First-principles data

1. a-InGaO (In:Ga = 1:5), O atom (bonded to 3 Ga; 2.47 Å from the defect) at interstitial H (charge -1; as H on metal; nearest metals Ga at 1.5 Å, Ga at 2.3 Å, Ga at 2.9 Å, Ga at 3.3 Å and In at 3.4 Å): r2SCAN (remark: such values missed their lab check; a learned potential made the glass; usually not the lowest form at this charge) ¹⁷O NMR quadrupolar coupling parameter C_Q 5.54 MHz, EFG asymmetry parameter η 0.65
2. amorphous-phase Ga2O3, O atom (bonded to 3 Ga; 2.59 Å from the defect) at interstitial H (charge -1; as H on metal; nearest metals Ga at 1.5 Å, Ga at 2.4 Å, Ga at 3.1 Å, Ga at 3.2 Å and Ga at 3.3 Å): HSE06 on r2SCAN geometries (remark: such values missed their lab check; a learned potential made the glass; usually not the lowest form at this charge) ¹⁷O NMR quadrupolar coupling parameter C_Q 5.62 MHz
3. a-GaZnO (Ga:Zn = 5:1), O atom (bonded to 2 Ga and 1 Zn; 3.16 Å from the defect) at an O vacancy holding one H (charge +1; as H on metal; the missing O was bonded to 3 Ga; nearest metals Ga at 1.8 Å, Ga at 2.1 Å, Ga at 2.9 Å, Ga at 3.1 Å and Ga at 3.7 Å): LAK on r2SCAN geometries (remark: such values missed their lab check; a learned potential made the glass; includes a lasting rearrangement of the glass) ¹⁷O NMR quadrupolar coupling parameter C_Q 4.91 MHz
4. a-InGaO (In:Ga = 1:1), O atom (bonded to 2 In and 2 Ga; 2.11 Å from the defect) at an O vacancy (charge +2; the missing O was bonded to 3 In and 1 Ga; nearest metals In at 2.0 Å, In at 2.1 Å, Ga at 2.3 Å, In at 2.5 Å and Ga at 3.3 Å): HSE06 on r2SCAN geometries (remark: such values missed their lab check; a learned potential made the glass) ¹⁷O NMR quadrupolar coupling parameter C_Q -1.91 MHz
5. amorphous In-Ga-Zn oxide (In:Ga:Zn = 4:1:1), O atom (bonded to 1 In, 1 Ga and 1 Zn at 1.83 to 2.13 Å), defect-free, quenched sample 6: r2SCAN with semicore states (remark: such values missed their lab check; a learned potential made the glass) ¹⁷O NMR quadrupolar coupling parameter C_Q -3.96 MHz
6. a-InZnO (In:Zn = 5:1), O atom (bonded to 3 In and 1 Zn; 2.96 Å from the defect) at an O vacancy holding one H (charge -1; as H on metal; the missing O was bonded to 3 In; nearest metals In at 1.7 Å, In at 1.9 Å, In at 2.3 Å, Zn at 3.0 Å and In at 3.8 Å): r2SCAN (remark: such values missed their lab check; a learned potential made the glass; it may ionize in a larger cell; metals trap two of the electrons, and in HSE06 such forms are almost never as stable as charge +1) ¹⁷O NMR quadrupolar coupling parameter C_Q 1.70 MHz, EFG asymmetry parameter η 0.69
7. amorphous In-Ga-Zn-O (In:Ga:Zn = 5:1:3), O atom (bonded to 1 In, 1 Ga and 1 Zn at 1.84 to 2.33 Å), pristine, quenched model 5: r2SCAN with semicore states (remark: such values missed their lab check; a learned potential made the glass) ¹⁷O NMR quadrupolar coupling parameter C_Q 3.90 MHz
8. amorphous In-Ga-Zn-O (In:Ga:Zn = 3:2:1), O atom (neighbours Ga at 1.83 Å (which has 4 O), Zn at 2.00 Å (5 O), In at 2.38 Å (6 O), In at 2.38 Å (5 O); 2.33 Å from the defect) at an O vacancy (charge +2; the missing O was bonded to 1 In, 1 Ga and 2 Zn; nearest metals Ga at 2.3 Å, Zn at 2.3 Å, Zn at 2.5 Å, In at 2.6 Å and Zn at 3.1 Å): HSE06 on r2SCAN geometries (remark: such values missed their lab check; a learned potential made the glass; the sign means little, as η is near 1) ¹⁷O NMR quadrupolar coupling parameter C_Q 3.62 MHz, EFG asymmetry parameter η 0.86
9. a-GaZnO (Ga:Zn = 1:5), O atom (bonded to 1 Ga and 2 Zn at 1.79 to 1.93 Å), pristine, quenched model 5: r2SCAN with semicore states (remark: such values missed their lab check; a learned potential made the glass; the sign means little, as η is near 1) ¹⁷O NMR quadrupolar coupling parameter C_Q 3.76 MHz
10. amorphous In-Ga-Zn-O (In:Ga:Zn = 1:4:1), O atom (bonded to 1 In and 2 Ga; 3.30 Å from the defect) at interstitial H (charge -1; as H on metal; nearest metals Zn at 1.7 Å, Zn at 1.7 Å, Ga at 2.6 Å, Ga at 3.1 Å and In at 3.3 Å): r2SCAN (remark: such values missed their lab check; a learned potential made the glass; usually not the lowest form at this charge) ¹⁷O NMR quadrupolar coupling parameter C_Q 5.88 MHz, EFG asymmetry parameter η 0.02
11. amorphous In-Ga-Zn oxide (In:Ga:Zn = 2:3:1), O atom (bonded to 1 In and 2 Ga; to 1 In, 2 Ga and 1 Zn without the defect; 3.01 Å from the defect) at interstitial H (charge +1; as a hydroxyl; nearest metals Ga at 2.4 Å, Ga at 2.6 Å, In at 2.7 Å, Ga at 2.8 Å and Ga at 3.0 Å): HSE06 on r2SCAN geometries (remark: such values missed their lab check; a learned potential made the glass) ¹⁷O NMR quadrupolar coupling parameter C_Q 5.44 MHz
12. amorphous In-Zn oxide (In:Zn = 2:1), O atom (bonded to 2 In and 2 Zn; 2.61 Å from the defect) at an O vacancy (charge +2; the missing O was bonded to 4 In; nearest metals In at 2.1 Å, In at 2.3 Å, In at 2.5 Å, In at 2.6 Å and In at 3.3 Å): LAK on r2SCAN geometries (remark: such values missed their lab check; a learned potential made the glass) ¹⁷O NMR quadrupolar coupling parameter C_Q 3.50 MHz